First-principles data

## gallium zinc oxide (amorphous, 1 Ga per 2 Zn), O atom (bonded to 1 Ga and 2 Zn; 3.71 Å from the defect) at interstitial H (charge -1; as a hydroxyl; nearest metals Ga at 2.3 Å, Zn at 2.3 Å, Zn at 2.4 Å, Zn at 2.6 Å and Zn at 2.7 Å)
HSE06 on r²SCAN geometries results
remark: such values missed their lab check; a learned potential made the glass; metals trap two of the electrons, and in HSE06 such forms are almost never as stable as charge +1; includes a lasting rearrangement of the glass
¹⁷O quadrupole coupling constant (C_Q): 3.20 MHz